Calculated properties

compound & system & functional & remark & result \\
\hline
gaseous RuO2H2⁻ & doublet, anion of: dihydridodioxoruthenium & ωB97X-D3(BJ) & - & central atom–ligand distance d(Ru–O) 1.712 Å; central atom–ligand distance d(Ru–H) 1.591 Å; H-Ru-H bond angle 87 deg; hydrogen–ruthenium–oxygen angle 109 deg; O-Ru-O bond angle 128 deg \\
gaseous Ru(dmae)2⁺ & doublet, cation of: bis(2-dimethylaminoethoxo)ruthenium & ωB97X-D3(BJ) & a ground state's spin is unsure & central atom–ligand distance d(Ru–O) 1.835 Å; central atom–ligand distance d(Ru–N) 2.125 Å; N-Ru-N bond angle 176 deg; min ∠N-Ru-O 84 deg; widest N–Ru–O angle 95 deg; O-Ru-O bond angle 146 deg \\